First-principles data

Compound, Case, Theory, Remark, Si–O bond length [angstrom]
α-cristobalite SiO2(101) with 2.4 OSiMe3 and 2.4 OH per nm², surface Si atom (bonded to 4 O; 4.9 Å below the surface's top heavy atom; one of 4 alike), r²SCAN+rVV10, one of several forms of this termination, 1.62